Si(100)-(2×1), with one F on each dimer atom, reacted AlCl3 (split into AlCl2F (with F from the slab, on F) and Cl (on Si)), coverage 0.85 per nm²
functional: r²SCAN on r²SCAN+rVV10 geometries
remark: other products may be lower
E_vac(with adsorbate) − E_vac(without adsorbate): 0.02 eV

beta-silicon nitride, Pt_{Si}, spin magnetic moments of 0 and 1 μB in charge states 0 and -1, respectively
functional: r²SCAN
remark: this method missed its lab check
(0/1-) acceptor level above the valence band: 1.58 eV
(0/1-) acceptor level below the conduction band: 3.41 eV

an adlayer of NH on Cu(111), 0.9 nm² cell
functional: rev-vdW-DF2
remark: the surface itself rearranges; at best metastable in rev-vdW-DF2; may be far too high, as forms that rebuild the surface were set aside
average formation energy per adsorbate with respect to NH3 and H2 gases, 10.0 adsorbates/nm²: 1.21 eV
average formation energy per adsorbate with respect to NH3 and H2 gases, 11.1 adsorbates/nm²: 1.34 eV

amorphous SiO2 with 4.1 OH per nm², intact adsorbed NMe3, coverage 0.69 per nm²
functional: r²SCAN on r²SCAN+rVV10 geometries
remark: one small patch, and a learned potential made the glass; the surface is metastable, as it has a lower form; at best metastable, as a reacted form is lower
E_vac(with adsorbate) − E_vac(without adsorbate): -0.53 eV

zinc-blende GaAs (F-43m), interstitial C
functional: r²SCAN with HSE06 band edges
remark: a lower state may be missing
highest stable charge q: 1 e
lowest stable charge state: -1 e

aqueous cleavage of the Ti-N bond of Ti(OH)3-NHTi(OH)3 (a cluster model of the oxidised surface of a nitride of Ti) by HF2⁻ with NH4⁺, microsolvated by 3 additional H2O, c(preassociated etchant) = 1 mol/L, entering ligand first adds to the metal center
functional: LC-ωPBE-D3(BJ)/SMD//B3LYP-D4
remark: this method missed its lab check; the change with temperature is unreliable; the metal has fewer neighbors than in many solids, so may react far more easily than its film; the metal may hold too few waters; ωB97M-V's barriers on metals are below measured ones; forms with a further bridge, which can be much lower, were left out
common logarithm of the transition-state theory (TST) rate per bond per second with 1 molar pre-associated etchant at 80 °C: 9.2

germanium (Fd-3m), ordered Si-for-Ge substitution (1 per 2 Ge sites), charge-neutral GeSi cell with F-43m symmetry, under [111] uniaxial tensile stress, remaining stresses zero
functional: r²SCAN
remark: not checked against measurements; earlier instabilities weren't tested
tensile σ_ideal (first true-stress peak): 17.9 GPa
engineering strain at the peak of the tensile stress–strain curve: 17.5 %
relative change in theoretical tensile strength σth vs. the pure host: 23.1 %

bare Mo(110) versus amorphous Si3N4 with 4.3 NH2 and 4.3 NH per nm², initial uptake of bis(acetylacetonato)dioxomolybdenum after the inhibitor aniline (100 Pa; a layer with a one-molecule gap in each cell wherever it stays), at 10 Pa precursor
functional: transition-state theory on rev-vdW-DF2//r²SCAN+rVV10 (no better than guessing on published processes)
remark: this method missed its lab check on sticking probabilities; first steps on ideal surfaces, not a film's selectivity; one patch of a glass that a learned potential made; the slab has a lower form; this approach missed its lab check on selectivity; uptake on Mo(110) may be too high; uptake on Si3N4 may be too low
log10 of the Mo(110)/Si3N4 uptake rate ratio at 150 °C: 3.0
log10 of the Mo(110)/Si3N4 uptake rate ratio at 250 °C: 3.8
log10 of the Mo(110)/Si3N4 uptake rate ratio at 350 °C: 4.2

a-MoO3 surface (4.1 OH nm⁻²) representing the native oxide of molybdenum, tetrakis(dimethylamido)hafnium adsorbed, 1.46 nm² of surface per supercell
functional: transition-state theory on optB88-vdW//r²SCAN+rVV10
remark: not checked against measurements; an electron probably moves on adsorption; one patch of a glass that a learned potential made
Arrhenius E_des for intact molecular desorption at 250 °C: 2.12 eV
150 °C rate constant for desorption as the intact molecule, as log10(k/s⁻¹): -4.8
250 °C rate constant for desorption as the intact molecule, as log10(k/s⁻¹): 0.0
350 °C rate constant for desorption as the intact molecule, as log10(k/s⁻¹): 3.3
450 °C rate constant for desorption as the intact molecule, as log10(k/s⁻¹): 5.6

single N-for-O substitution in a low-density model of amorphous InGaZnO4 at 5.53 g/cm³, relative to half a molecule each of N2 and O2, electron chemical potential at the CBM, O site with original nearest neighbours Zn at 1.84, 1.87 Å and In at 2.11 Å
functional: DD-PBE0
remark: a learned potential made the glass; not checked against measurements, and a related check on crystals missed; one site in one model; may include the glass's own relaxation
E_form, charge state +1: 5.57 eV
E_form, charge state -1: 3.27 eV

V_O with 2 added H near the a-Al2O3/a-InGa3Zn2O8 interface, 1.1 angstroms inside the InGa3Zn2O8 (amorphous) from interface 1
functional: HSE
remark: one site in one model; this method missed its lab check
isotropic 69Ga hyperfine splitting constant of the atom bearing the most spin density, in the +1 charge state: 976.2 MHz

180-degree domain wall lying in (010) in ferroelectric Pca21 HfO2, tetragonal distortion pattern preserved, polar layers offset by half a unit cell, strain perpendicular to the polar axis of 0% along a and -1.5% along b
functional: r²SCAN+rVV10
mean Hf bond length inside a domain: 2.137 Å
mean Hf bond length at the domain wall: 2.172 Å
average Hf bond length at the saddle point of domain-wall motion: 2.122 Å

Al(CH3)3I adsorbed on the Mo (111) facet
functional: rev-vdW-DF2
remark: this method missed its lab check
ΔE_form (ref. Al(s), CH4(g), HI(g), H2(g)): -1.60 eV

the reaction SiCl3N(CH3)2* → SiCl2N(CH3)2* + Cl* on Si/Ti-terminated C54-TiSi2(131) (axes a < b < c)
functional: RPBE//rev-vdW-DF2
TS energy vs. gas-phase reactant: 0.58 eV

breakdown of CH3OH* into CH3* and OH* on an Rh(111) surface carrying a preadsorbed Cl layer of 6.0 atoms per nm², slab area 1.01 × 10⁻¹⁴ cm² per cell
functional: r²SCAN+rVV10//rev-vdW-DF2
remark: the same calculation in rev-vdW-DF2 missed its lab check on clean surfaces' barriers; the slab's lower magnetic state isn't used
forward activation barrier from the adsorbed reactant: 1.97 eV
reverse activation energy relative to the separately adsorbed products: 1.68 eV
TS energy vs. gas-phase reactant: 1.01 eV
change in transition-state energy from the clean surface, with both energies relative to the gas: -0.09 eV

cubic indium sesquioxide, Ni_{In}, charge -1, spin 1, on the In site with 6 O at a mean 2.18 Å, about S6 symmetry, nucleus: In with 6 O at 2.15 to 2.23 Å, 3.3 Å from the atom with the most spin, mean of 6 alike
functional: r²SCAN on HSE06 geometries
remark: the isotropic part lacks core polarization
isotropic part of the ¹¹⁵In hyperfine interaction: -15.8 MHz
axial component of the ¹¹⁵In hyperfine tensor, (A∥ − a_iso)/2: -0.31 MHz